{"formula": "the reaction SiBrCl* → SiCl* + Br* on Si-terminated HfSi(210) (axes b < c < a)", "xc": "rev-vdW-DF2", "silicon-bromine distance in the activated complex (bond being broken) [Å]": 3.17, "ν‡ (magnitude of the imaginary frequency, fixed slab) [cm^-1]": 74, "q_Bader(ads) at the TS [e]": -0.90, "zero-point vibrational energy correction to the forward reaction barrier [eV]": -0.01}
{"formula": "clean Si(001)-2×1", "case": "band of the rock of AsH2 bonded to Ge (one mode per cell) at the reacting site after the step AsH3(g) → AsH2* + H* (at neighbouring atoms of two dimers in one row (bare Ge and bare Ge)), 2.4 nm² cell", "xc": "rev-vdW-DF2", "remark": "not checked against measurements; the product may have lower forms", "IR band intensity per simulation cell (electric field along the surface normal) [km/mol]": 2.6}
{"formula": "Ti(CH3CH(CH3)OH)(CH3CH(CH3)O)(NH) adsorbed on N/Ti-terminated TiN(100)", "xc": "rev-vdW-DF2", "remark": "some starts fell apart, so it may be short-lived", "shortest Ti–N bond length between adsorbate and surface [Å]": 1.94, "d_min(Ti_ads-Ti_surf) [Å]": 2.79, "shortest O–Ti bond length between adsorbate and surface [Å]": 2.17, "shortest N–Ti bond length between adsorbate and surface [Å]": 2.07, "length of the longest C-C bond within the adsorbed species [Å]": 1.52, "d_max(Ti-O) within the adsorbate [Å]": 2.19}
{"formula": "the aqueous equilibrium [In(NH3)3(H2O)3]³⁺ ⇌ [In(NH3)3(OH)(H2O)2]²⁺ + H⁺", "xc": "ωB97M-V/SMD//B3LYP-D4 with 12 explicit outer waters", "remark": "this method missed its lab check; the method's mean absolute error on like measurements is 1.6 log units", "dissociation constant (pKa, 25 °C)": 3.5, "Δ_rG° at 25 °C [kJ/mol]": 19.9}
{"formula": "α-cristobalite SiO₂(101) with 4.9 Q3 silanols (single Si-OH) per nm²", "case": "reaction Ga-O-H* + HfCl4 → Ga-O-HfCl3* + HCl (next cycle's ligand exchange; following O-H* + GaMe3 → O-GaMe2* + CH4 and then O-GaMe2* + H2O → O-GaMe(OH)* + CH4 and then O-GaMe(OH)* + H2O → O-Ga(OH)2* + CH4; the grafted Ga is bonded to one O and one OH of the surface), 1.63 nm² surface cell", "xc": "ωB97M-V//r2SCAN+rVV10", "remark": "r2SCAN+rVV10 missed its lab check on barriers", "E_a from the adsorbed state [eV]": 1.04, "energy of the transition state above the separated reactants [eV]": -0.80, "reverse barrier from the adsorbed products [eV]": 0.04, "energetic span of the reaction path, desorption included (largest rise from any state to a later one) [eV]": 1.34}
{"formula": "w-Al₀.₆₇Sc₀.₃₃N(0001) capacitor with SrO-terminated SrMoO₃(001) electrodes under short-circuit boundary conditions", "case": "8 cation planes thick, ordered alloy with zigzag chains of the rarer cation, cubic perovskite SrMoO3 strained to fit the film, abrupt single-domain model", "xc": "r2SCAN+rVV10", "remark": "this method missed its lab check; an electrode reconstructed; sensitive to spin; carriers spilled into the film in r2SCAN+rVV10, so barriers and fields reflect a pinned band edge, not the interface; includes any change in the interface's bonding", "electron barrier with polarization pointing away from the electrode minus that with it pointing toward the electrode [eV]": 2.76, "electron barrier for polarization away from the electrode minus that for polarization toward it, with the difference scaled to a thick film [eV]": 4.75, "λ_eff [Å]": 0.198}
{"formula": "O at the asymmetric 61.9° grain boundary (1 -5 5)/(-7 -1 1) (Σ17) in fluorite CoSi2", "case": "lowest arrangement found, 3.96 solute atoms per nm²", "xc": "LAK + Landauer transport", "remark": "the same calculation in r2SCAN missed its lab check on pure metals' clean boundaries; the solute changed the boundary's structure; a lower structure may exist; without spin, though a magnetic state lies lower; may not be converged", "RA_doped − RA_clean [fΩ m²]": -0.2, "specific resistance [fΩ m²]": 2.89, "average electron reflection coefficient, incident from the (1 5̄ 5) grain [%]": 69.8, "average electron reflection coefficient, incident from the (7̄ 1̄ 1) grain [%]": 69.3, "area-normalized Landauer conductance [×10¹⁵ S/m²]": 0.2406}
{"formula": "dissociative electron attachment to gas-phase PtO(OH) yielding Pt(OH)⁻ + O", "xc": "PBE0-D3(BJ)//ωB97X-D3(BJ)", "remark": "not checked against measurements", "0 K thermochemical threshold energy [eV]": 2.56}
{"formula": "zincblende InP", "case": "O substituting for P (O_P), in the q = +1 charge state", "xc": "r²SCAN", "average Bader charge of 4 In atoms 2.3 Å from the defect center [e]": 0.95, "average Bader charge of 11 P atoms 4.1 Å from the defect center [e]": -0.82}
{"formula": "antipolar orthorhombic (Pbca) Hf0.5Zr0.5O2 with Y on 6.25% of the cation sites, Ce on 3.12% of the cation sites and compensating vacancies on 1.56% of the O sites", "case": "stress-free, one quasi-random Zr15Hf14Y2CeO63 cell", "xc": "r²SCAN", "minimum pseudocubic lattice parameter [Å]": 5.061, "middle pseudocubic lattice parameter [Å]": 5.121, "longest pseudocubic lattice constant [Å]": 5.265}
{"formula": "amorphous In-Zn mixed oxide with a molar In-to-Zn ratio of 2:1", "case": "O atom (bonded to 4 In; 3.74 Å from the defect) at an O vacancy (charge 0; the missing O was bonded to 3 In; nearest metals In at 1.4 Å, In at 2.1 Å, In at 2.4 Å, In at 3.3 Å and In at 3.3 Å)", "xc": "LAK on r2SCAN geometries", "remark": "such values missed their lab check; a learned potential made the glass", "C_Q(¹⁷O) [MHz]": -1.87}
{"formula": "single Pt adatom on a free-standing pristine 1H-WSe₂ monolayer", "case": "at its landing site", "xc": "r2SCAN+rVV10", "remark": "this method missed its lab check", "perpendicular distance from the mid-plane of the sheet [Å]": 2.77}
{"formula": "unsupported r-HfO₂(111) film (R3, 5 cation layers)", "case": "indexed on a 5.1 × 5.1 × 5.1 Å cell, at +1.5% biaxial strain, bare, faces named by its polarization as cut", "xc": "LDA on r2SCAN+rVV10 geometries", "remark": "not checked against measurements", "excess energy of the equally strained parent bulk over the zero-strain bulk monoclinic polymorph (P21/c) [meV per cation]": 218.4}
{"formula": "Cu at the Ir(111)/TiN(111) coincidence interface with Ti-terminated TiN", "case": "Γ = 1/1.02 atoms/nm², 16:13 interface supercell, twisted by 13.9°, TiN lattice strained 0.8% and 0.8%", "xc": "RPBE", "remark": "not checked against measurements; an idealized interface, with no sites tried inside the TiN", "minimum segregation energy over all sites, relative to a substitutional site in bulk Ir (negative if bound) [eV]": -0.24}
{"formula": "W", "sg": "Im3̄m, no. 229", "case": "migration of a substitutional Ir impurity atom into a neighboring V_W, jump vector (0.5, 0.5, 0.5) in fractional coordinates, jump length 2.74 Å", "xc": "r2SCAN + a wind-force scattering model", "remark": "this method missed its lab check; its sign is often wrong in transition metals", "electromigration wind-force coefficient K, Z*_wind × ρ, with j parallel to the jump vector (negative = force in the direction of electron flow) [μΩ-cm]": -455}
{"formula": "unsupported (100) thin film of brookite-phase TiO₂ with 8 cation layers", "case": "pristine surface, indexed using lattice parameters 9.2, 5.4 and 5.1 Å", "xc": "one-shot HSE06 on r2SCAN+rVV10 orbitals and geometries", "remark": "not checked against measurements", "surface energy γ (mean of both faces) [J/m^2]": 0.97}
{"formula": "reduced-density amorphous InGaZnO₄ (ρ = 5.53 g cm⁻³)", "case": "O atom (bonded to 2 In and 2 Zn; 3.46 Å from the defect) at interstitial H (charge -1; as a hydroxyl; nearest metals Ga at 2.4 Å, Zn at 2.5 Å, In at 3.1 Å, Ga at 3.4 Å and Zn at 3.6 Å)", "xc": "LAK on r2SCAN geometries", "remark": "such values missed their lab check; a learned potential made the glass; metals trap two of the electrons, and in HSE06 such forms are almost never as stable as charge +1; includes a lasting rearrangement of the glass", "C_Q(¹⁷O) [MHz]": 2.19}
{"formula": "In-Ga-Zn oxide (amorphous, 2:1:2 metal atomic ratio)", "case": "Zn atom (with a share of the trapped electrons; neighbours O at 1.97, 2.02 and 2.19 Å; nearest metal Ga at 2.55 Å; 1.58 Å from the defect) at an O vacancy (charge 0; the missing O was bonded to 1 In, 1 Ga and 1 Zn; nearest metals Ga at 1.5 Å, Zn at 1.6 Å, In at 2.2 Å, Zn at 3.3 Å and Zn at 3.4 Å)", "xc": "r²SCAN", "remark": "not checked against measurements; a learned potential made the glass; with the core hole its sign may differ", "Zn 1s binding energy shift in the initial-state approximation, relative to the Zn mean in the pristine film [eV]": 0.88, "change in the atom's initial-state Zn 1s binding energy on introducing the defect [eV]": 0.89}
{"formula": "dissociative electron capture by gaseous HOI to give OH + I⁻", "xc": "PBE0-D3(BJ)//ωB97X-D3(BJ)", "remark": "not checked against measurements", "0 K thermochemical threshold energy [eV]": -1.02}
{"formula": "the gas-phase dissociative electron attachment e⁻ + RuI(CO)3 → Ru(CO)3 + I⁻", "xc": "r2SCAN-D4//ωB97X-D3(BJ)", "remark": "not checked against measurements", "0 K thermochemical threshold energy [eV]": -0.53}
{"formula": "the Σ9 (221)[1-10] symmetric tilt grain boundary in bcc Ta", "xc": "PBEsol + spin-orbit coupling + Landauer transport", "remark": "the same calculation in r2SCAN missed its lab check", "specific resistance [fΩ m²]": 0.987, "average electron reflection coefficient [%]": 63.4, "area-normalized Landauer conductance [×10¹⁵ S/m²]": 0.6424}
{"formula": "splitting of a free GaOBr molecule into neutral GaBr and O fragments", "xc": "ωB97M-V//ωB97X-D3(BJ)", "remark": "not checked against measurements", "bond dissociation energy at 0 K [eV]": 2.94}
{"formula": "model Cu native oxide (Cu₂O(100), [μ-OH] = 5.6 nm⁻²) vs. a-SiO₂ ([OH] = 4.1 nm⁻²)", "case": "initial uptake of tricarbonyl(trimethylenemethane)ruthenium after the inhibitor acetylacetone (enol) (100 Pa; a full layer wherever it stays), partial pressure of the precursor: 10 Pa", "xc": "transition-state theory on optB88-vdW//r2SCAN+rVV10 (no better than guessing on published processes)", "remark": "r2SCAN+rVV10 missed its lab check on sticking probabilities; first steps on ideal surfaces, not a film's selectivity; one patch of a glass that a learned potential made; the reference surface relaxed to a lower form; the slab has a lower form; this approach missed its lab check on selectivity; uptake on oxidised Cu is rough", "log₁₀(r(oxidised Cu)/r(SiO₂)), T = 150 °C": -20.5}
{"formula": "I adatom on Si/Ti-terminated Ti₅Si₃(0001)", "xc": "RPBE//rev-vdW-DF2", "remark": "the same calculation in rev-vdW-DF2 missed its lab check; its magnetic state may differ from rev-vdW-DF2's; the program warned about an electronic state", "adsorbate binding energy (negative = attractive) [eV]": -3.40, "formation energy relative to HI(g) and H₂(g) [eV]": -2.37}